{"formula": "TaI3Br", "sg": "C2/m", "xc": "HSE06+D3(BJ)", "calculated smallest direct gap [eV]": 0.925, "hole mass (harmonic mean over directions) [m_e]": 0.606, "shear modulus (Hill average) [GPa]": 12.79, "Young's modulus (Hill average) [GPa]": 31.96, "Poisson's ratio (Hill average)": 0.249}
{"formula": "Pb3Zn4Te7", "sg": "Cm", "xc": "PET-OMAD-S (machine-learned potential)", "formation energy [eV/atom]": -0.25}
{"formula": "VSnPtSe6", "sg": "Cm", "case": "↑↓↑↓ spin stacking of (010) planes", "xc": "HSE12", "largest spin moment on one atom [μB]": 1.899}
{"formula": "Ge2W2S3Se5", "sg": "P3m1", "xc": "r2SCAN+rVV10", "formation energy [eV/atom]": -0.32}
{"formula": "Bi2YS4Cl", "sg": "C2/m", "case": "at p = 0.5 GPa", "xc": "M06-HF", "calculated band gap [eV]": 6.90}
{"formula": "FeRh2S4", "sg": "P-1", "case": "+2% [001] uniaxial strain, lateral dimensions fixed", "xc": "HISS", "remark": "doubtful: the result may owe much to the strain of another method's geometry", "largest spin moment on one atom [μB]": 1.776}
{"formula": "Hf2Si3C5", "sg": "I-4m2", "xc": "r2SCAN meta-GGA", "lattice constant a [Å]": 3.242, "lattice constant c [Å]": 23.62, "density [g/cm³]": 6.705, "mean distance to the nearest neighbour [Å]": 1.982}
{"formula": "Au2MoO4", "sg": "Fd-3m", "xc": "LAK", "volume [Å³/atom]": 15.7}
{"formula": "AgCu2MnSe4", "sg": "Fmm2", "xc": "PBEsol+DMFT", "calculated band gap [eV]": 0.00}
{"formula": "BaPb5", "sg": "P6/mmm", "case": "in the unit cell of BaSn5", "xc": "HSE06 hybrid DFT", "remark": "doubtful", "density of states within about 0.2 eV of the Fermi level [states/eV per atom]": 0.367}
{"formula": "Pb5S2SeTe2", "sg": "I4mm", "case": "at 0.5 GPa", "xc": "HSE06 hybrid DFT", "calculated smallest direct gap [eV]": 0.896}
{"formula": "Ag2CdSiS3Te", "sg": "Cm", "case": "(001)-plane biaxial strain: +2.4%, cell clamped out of plane", "xc": "r2SCAN meta-GGA", "mean electron effective mass [m_e]": 0.17}